Computed values

ZrTaVIr3Sn2Bi (space group Cm, monoclinic)
functional: HSE06
bulk modulus in HSE06: 176 GPa
shear modulus in HSE06: 71 GPa
Young's modulus in HSE06: 188 GPa

Pd2AuAl (space group P4/mbm, tetragonal)
functional: r2SCAN
shear modulus: 66 GPa
Young's modulus: 174 GPa